{"formula": "Cr1 Ge2(001) surface", "sg": "No. 62", "case": "film 8.2 angstroms in thickness", "xc": "DFT (r2SCAN)", "remark": "doubtful", "work function φ [eV]": 3.91}
{"formula": "Hf3GaN", "sg": "Cmcm", "case": "(110) surface, 6.4 Å film", "xc": "DFT (r2SCAN)", "work function φ [eV]": 3.56}
{"formula": "CoPdNi3", "sg": "R3m", "case": "(11-20) surface, 7.6 Å film", "xc": "BEEF-vdW", "work function φ [eV]": 4.71}
{"formula": "Ca1 F6 In1(001) surface", "sg": "No. 225", "case": "film 12.9 angstroms in thickness", "xc": "vdW-DF3-opt1", "work function φ [eV]": 9.77}
{"formula": "Ti2AgCu3", "sg": "P3m1", "case": "(11-20) surface, 4.0 Å film", "xc": "DFT (r2SCAN)", "work function φ [eV]": 3.88}
{"formula": "Co4 Cu3(11-20) surface", "sg": "No. 166", "case": "film 4.9 angstroms in thickness", "xc": "DFT (PBEsol)", "work function φ [eV]": 4.50}
{"formula": "Ni2GaGe2", "sg": "Pmmn", "case": "(100) surface, 4.0 Å film", "xc": "HISS+SOC", "remark": "doubtful", "work function φ [eV]": 4.70}
{"formula": "Cr1 V1(110) surface", "sg": "No. 74", "case": "film 5.8 angstroms in thickness", "xc": "DFT-LDA", "work function φ [eV]": 3.78}
{"formula": "MnIr5", "case": "(010) film, about 11 Å thick, with Rh for the outermost Ir", "xc": "DFT (PBEsol)", "work function φ [eV]": 5.00}
{"formula": "Sb1 Sc2(101) surface", "sg": "No. 129", "case": "film 14.7 angstroms in thickness", "xc": "hybrid DFT (HSE06)", "work function φ [eV]": 2.73}
{"formula": "MgLaYAg", "sg": "P4mm", "case": "(110) surface, 5.3 Å film", "xc": "DFT (PBEsol)", "work function φ [eV]": 3.62}
{"formula": "Ag8 Pd3(001) surface", "sg": "No. 12", "case": "film 9.8 angstroms in thickness", "xc": "DFT (PBEsol)", "work function φ [eV]": 4.55}